Simulation summary

HSE06 on r2SCAN+rVV10 geometries gives Hf0.5Zr0.5O2 in the polar orthorhombic Pca2_1 structure with Al replacing 6.25% and Si replacing 3.12% of the cations, charge-balanced by vacancies on 1.56% of the O sites (fully relaxed, single Zr15Hf14Al2SiO63 SQS) (remark: not checked against measurements; the polar phase is strongly distorted) a calculated band gap (counting any defect levels) of 5.20 eV. r2SCAN with half a core hole predicts that an O atom (of a hydroxyl; neighbours Zn at 2.01 Å (which has 4 O), In at 2.29 Å (6 O), In at 2.40 Å (5 O); H at 0.993 Å; 0.99 Å from the defect) at interstitial H (charge +1; as a hydroxyl; nearest metals Zn at 2.3 Å, Zn at 2.3 Å, In at 2.6 Å, Ga at 2.8 Å and In at 3.0 Å) in In-Ga-Zn oxide (amorphous, 2:1:1 metal atomic ratio) (remark: such values missed their lab check; a learned potential made the glass) has a shift of the onset of the O K-edge absorption (relative to the same atom without the defect) of 1.80 eV and a shift of the centroid of the O K-edge absorption (relative to the same atom without the defect) of 1.75 eV. r2SCAN-D4//ωB97X-D3(BJ) predicts that the reaction AlCl2(SH)(g) + e⁻ → AlCl2(g) + SH⁺(g) + 2e⁻ (remark: not checked against measurements) has a thermochemical threshold energy at 0 K of 14.22 eV. r2SCAN+rVV10 gives wurtzite GaN ((0001) film at +3% biaxial strain, lowest unconstrained path found for polarization reversal in 48 formula units) a volume per cation site (at the transition state) of 23.93 Å³, a c/a ratio (at the transition state) of 1.578 and a calculated band gap (at the transition state) of 1.89 eV.